Calculated properties

Q: What does r²SCAN give for w-Zn0.67Mg0.33O:Ca with Ca at 8.33% of cation sites (cell and ions relaxed to zero stress, single Zn28Mg16Ca4O48 SQS cell) (remark: not checked against measurements)?
A: The electromechanical coupling coefficient k_t² is 16.3 %.

Q: What does r2SCAN+rVV10 give for wurtzite AlN co-doped with Ca (16.7% of cation sites) and Hf (16.7% of cation sites) ((0001)-oriented film at -1% biaxial strain, single Al32Ca8Hf8N48 special quasirandom structure) (remark: this method missed its lab check)?
A: The electromechanical coupling coefficient k_t² is 8.3 %.

Q: What does HSE06 give for wurtzite GaN with 2.08% of the anions replaced by As (Ga48N47As supercell, zero stress) (remark: not checked against measurements)?
A: The electromechanical coupling coefficient k_t² is 1.4 %.

Task: estimate the HSE06 result for wurtzite ZnO co-doped with Li (8.33% of cation sites) and Al (8.33% of cation sites) (cell and ions relaxed to zero stress, single Zn40Li4Al4O48 SQS cell) (remark: not checked against measurements).
Answer: electromechanical coupling coefficient k_t² 6.3 %